DFT results

## Hf2IrAl3 (No. 194), Al(Ir)^{×}, 36-atom cell, from the pure elements
r2SCAN results
formation energy E_f: 1.69 eV

## CdSnGe2O7 (No. 74), V(O)^{×} (site 1 of 4), 44-atom cell, from the pure elements
BLYP results
remark: doubtful: it includes the strain energy of another functional's geometry
formation energy E_f: 2.92 eV

## Y3Sc2In2N7 (R3m), neutral H interstitial, 42-atom cell, from the pure elements
r2SCAN results
formation energy E_f: 1.20 eV

## Sr3Zn8Ga3 (No. 2), V(Zn)^{×} (6-fold site), 28-atom cell, from the pure elements
HSE06 results
remark: doubtful: it includes the strain energy of another functional's geometry
formation energy E_f: 0.81 eV

## TaW2MoSi8 (No. 12), C(i)^{×}, 36-atom cell, from the pure elements
r2SCAN results
formation energy E_f: 3.90 eV

## In7AlAs3Sb5 (No. 156), Sb(i)^{×}, 48-atom cell, from the pure elements
r2SCAN results
formation energy E_f: 2.37 eV

## Zr2Ge (No. 157), V(Ge)^{×} (site 2 of 2), 27-atom cell, Ge-rich
PBEsol results
formation energy E_f: 3.97 eV

## VMo3Ga2C2 (No. 156), Mo(V)^{×}, 32-atom cell, from the pure elements
HSE06 results
remark: doubtful: it includes the strain energy of another functional's geometry
formation energy E_f: 0.94 eV

## Hf3NbV8 (No. 8), v(V)^{×} (site 2 of 4), 36-atom cell, from the pure elements
PBEsol results
remark: doubtful: it relaxed to a cell whose proportions differ from the given one's by over 8%
formation energy E_f: 1.91 eV

## LaPdMnGe2 (No. 119), V(Mn)^{×}, 25-atom cell, from the pure elements
r2SCAN results
formation energy E_f: 1.20 eV

## CaPbHf2O6 (No. 44), V(O)^{×} (site 1 of 3), 40-atom cell, from the pure elements
BLYP results
remark: doubtful: it includes the strain energy of another functional's geometry
formation energy E_f: 6.36 eV

## ZrNb4CrC6 (P2/m), neutral Nb vacancy (site 2 of 2), 24-atom cell, from the pure elements
HSE06 results
remark: not the ground state; doubtful: it includes the strain energy of another functional's geometry
formation energy E_f: 7.08 eV

## La2Ni2GeSi (No. 187), V(Ge)^{×}, 24-atom cell, from the pure elements
PBEsol results
formation energy E_f: 2.73 eV

## α-UH2O4, O(i)^{×}, 56-atom cell, from the pure elements
r2SCAN results
formation energy E_f: 1.42 eV

## ZrSe2 (P63/mmc), neutral Se vacancy (site 2 of 2), 36-atom cell, Se-rich
r2SCAN+D3(BJ)-ATM results
remark: doubtful: it includes the strain energy of another functional's geometry
formation energy E_f: 2.12 eV

## In6As5Sb (P-1), neutral In-on-As antisite (site 2 of 3), 24-atom cell, from the pure elements
HSE06 results
remark: doubtful: it includes the strain energy of another functional's geometry
formation energy E_f: 0.53 eV